CHGNet 0.3.0 (machine-learned potential) run on B2 ScRu (space group Pm-3m), -0.75% biaxial strain in the (001) plane finished: strain energy Es = 0.660 meV per atom, half-trace of the in-plane stress tensor (compression negative) = -0.872 GPa
PBEsol run on yttrium orthoaluminate (space group R-3c), +2.25% (0001) biaxial strain, out-of-plane dimension fixed finished: strain energy Es = 15.93 meV per atom, half-trace of the in-plane stress tensor (compression negative) = 11.19 GPa
SevenNet-l3i5 (machine-learned potential) run on Ni3Sb2PCl (space group C2), uniaxial [001] strain of -1% finished: strain energy Es = 0.364 meV per atom, uniaxial stress (+ tensile, − compressive) = -0.666 GPa
PET-OMat-S (machine-learned potential) run on Al4SbPAs2 (space group Pm), -2% biaxial strain in the (001) plane finished: strain energy Es = 8.861 meV per atom, half-trace of the in-plane stress tensor (compression negative) = -2.993 GPa
PET-OMAD-S (machine-learned potential) run on Sn2Pt2S7Se (space group Cm), -2% uniaxial strain along [010] finished: strain energy Es = 1.899 meV per atom, uniaxial stress (+ tensile, − compressive) = -1.393 GPa
Tersoff (force field) run on hexagonal-diamond Ge (space group P63/mmc), +0.75% biaxial strain in the (0001) plane finished: strain energy Es = 1.450 meV per atom, half-trace of the in-plane stress tensor (compression negative) = 1.348 GPa
r²SCAN run on MgCa3LiB3N6 (space group R-3m), +3.6% (0001) biaxial strain, out-of-plane dimension fixed finished: strain energy Es = 22.33 meV per atom, half-trace of the in-plane stress tensor (compression negative) = 7.615 GPa
PBE run on SnGeS3Se (space group Ima2), +3% biaxial strain parallel to (001) finished: strain energy Es = 10.40 meV per atom, half-trace of the in-plane stress tensor (compression negative) = 2.221 GPa
MACE-MPA-0 (machine-learned potential) run on Co3PtGeSi3 (space group Pm), +1.2% biaxial strain parallel to (001) finished: strain energy Es = 3.242 meV per atom, half-trace of the in-plane stress tensor (compression negative) = 3.299 GPa
PBEsol run on Sc3Y2N5 (space group R-3m), under uniaxial strain of -3% in the [0001] direction, other dimensions fixed finished: strain energy Es = 14.26 meV per atom, uniaxial stress (+ tensile, − compressive) = -12.12 GPa
PET-MAD-S 1.6+D3(BJ) (machine-learned potential) run on indium nitride, -2.25% (10-10) biaxial strain, out-of-plane dimension fixed finished: strain energy Es = 16.06 meV per atom, half-trace of the in-plane stress tensor (compression negative) = -7.828 GPa
PET-OMat-S (machine-learned potential) run on cristobalite-type boron phosphate (space group I-4), -3% biaxial strain parallel to (001) finished: strain energy Es = 5.674 meV per atom, half-trace of the in-plane stress tensor (compression negative) = -2.771 GPa
MACE-MPA-0 (machine-learned potential) run on WTaN2 (space group Cm), +1.6% (001) biaxial strain, out-of-plane dimension fixed finished: strain energy Es = 9.244 meV per atom, half-trace of the in-plane stress tensor (compression negative) = 7.391 GPa
SevenNet-0+D3(BJ) (machine-learned potential) run on θ-alumina (space group C2/m), -3% biaxial strain parallel to (001) finished: strain energy Es = 17.35 meV per atom, half-trace of the in-plane stress tensor (compression negative) = -9.257 GPa
PET-OMat-S (machine-learned potential) run on Ti3TaSi4 (space group Pmmm), uniaxial [100] strain of +3% finished: strain energy Es = 5.541 meV per atom, uniaxial stress (+ tensile, − compressive) = 3.794 GPa
PBE run on PbGeC2 (space group P-4m2), uniaxial [110] strain of -1% finished: strain energy Es = 0.726 meV per atom, uniaxial stress (+ tensile, − compressive) = -1.478 GPa